Calculated properties

- C$_{14}$H$_{12}$Ag$_{2}$N$_{2}$O$_{4}$ (C2/c, #15): r2SCAN+rVV10 effective electron mass at 12° to the c direction 2.1 m_0, electron effective mass m* along a direction tilted 12° from the reciprocal axis a* 4.8 m_0
- TiNbFe2 (P4/mmm): r2SCAN meta-GGA real part of the dielectric function at 633 nm 3.9, imaginary part of the dielectric constant at a wavelength of 633 nm 21
- ScZrPd4Ga2 (P-6m2): r2SCAN meta-GGA unscreened Drude plasma frequency ħω_p 4.47 eV, smallest eigenvalue of the unscreened plasma frequency tensor 3.21 eV, energy of the lowest-lying plasmon 12.94 eV, solar absorptance α$_{s}$ (opaque) 44 %, visible light transmission (VLT) through a 10 nm film 35 %, hyperbolic bandwidth 0.00 eV
- intermetallic Sc$_{3}$NiRh$_{2}$Ga$_{3}$ (P$\bar{6}$2m, #189): r2SCAN meta-GGA Ga quadrupolar coupling constant C$_{Q}$ (absolute value) 9.55 MHz, position of the highest-frequency peak in the gallium NQR spectrum 4.87 MHz